Simulation summary

scalar-relativistic r²SCAN run on isolated neutral Kr–Ta atom pair, state: lowest found, ratio: interaction energy / unscreened nuclear repulsion energy (remark: not checked against measurements; lacks spin-orbit coupling, which matters here) finished: ratio of the interatomic potential to the unscreened nuclear Coulomb repulsion at 3 Å = 8.61e-06, ratio of the interatomic potential to the unscreened nuclear Coulomb repulsion at 3.25 Å = 4.2e-06, ratio of the interatomic potential to the unscreened nuclear Coulomb repulsion at 3.5 Å = 1.72e-06
PBE0-D3(BJ)//ωB97X-D3(BJ) run on gas-phase DEA channel GaH3(PH3) + e⁻ → GaH3⁻ + PH3 (remark: not checked against measurements) finished: thermodynamic threshold (T = 0 K) = 0.19 eV
RPBE//r²SCAN+rVV10 run on bare TiN(100), reaction PhNMe2 → C8H10N* + H* (by C-H scission, with the H going to the surface's N; PhNMe2 = N,N-dimethylaniline), 1.16 nm² cell (remark: r2SCAN+rVV10 missed its lab check on barriers) finished: activation energy from the adsorbed state = 1.56 eV, transition-state energy relative to the separated reactants = 2.13 eV
HSE06 ΔSCF on r²SCAN+rVV10 geometries run on 4H-SiC(0001), with one OH on each top Si atom, Cl atom (bonded to Al; accepting an H bond from O) of intact adsorbed AlMe2Cl, coverage 1.02 per nm² (remark: its lab check passed, but had no case like this; an idealized termination) finished: BE(Cl 2p3/2) relative to E_vac of the surface prior to adsorption (single-line experimental calibration) = 203.20 eV
PBEsol run on ZnO(10-10)-supported Ru_4 (clean surface, wurtzite phase), unreacted on the surface (remark: the same calculation in r2SCAN+rVV10 missed its lab check; its magnetic state differs between methods) finished: energy of the heaped or upright form less the flat-lying form = 0.39 eV
r2SCAN run on non-crystalline Ga-Zn oxide of metal composition Ga:Zn = 2:1, O atom (neighbours Ga at 1.86 Å (which has 5 O), Zn at 1.90 Å (4 O), Zn at 1.92 Å (3 O); 5.41 Å from the defect) at an O vacancy holding one H (charge 0; as H on metal; the missing O was bonded to 2 Ga and 1 Zn; nearest metals Zn at 1.8 Å, Ga at 1.8 Å, Ga at 2.4 Å, Ga at 3.0 Å and Ga at 3.3 Å) (remark: a learned potential made the glass; this form is never the stable one in HSE06) finished: integrated s spin density within the atom's PAW sphere = 0.007 electrons, p-projected spin density integrated over the atomic PAW sphere = 0.045 electrons
PBEsol on r²SCAN+rVV10 geometries run on freestanding (001)-oriented HfO2 thin film 4 cation layers thick, cut from the ferroelectric orthorhombic Pca2_1 phase, bulk polarization along c, pristine surfaces, named by the polarization of the unrelaxed slab (remark: not checked against measurements; the film left that phase as it relaxed, and what it became depends on the search) finished: surface excess energy per unit area relative to the parent crystal, averaged over both sides = 1.630 J m-2, energy measured from that of the bulk P21/c monoclinic structure = 726.2 meV per cation, electron potential energy in vacuum outside the positive polar surface minus that outside the negative one = 0.00 eV
ωB97M-V//ωB97X-D3(BJ) run on the gas-phase dissociation HfH4⁻ → HfH3 + H⁻ (remark: not checked against measurements) finished: D(0 K) = 3.13 eV